Computed values

HfFePt2 (P4/mmm) by DFT (PBEsol) (remark: doubtful: it relaxed to a cell whose proportions differ from the given one's by over 8%) -> magnetic moment per atom 0.47 Bohr magnetons per atom
FeRuRhGe (F-43m) by PBEsol+SOC -> magnetic moment per atom 1.06 Bohr magnetons per atom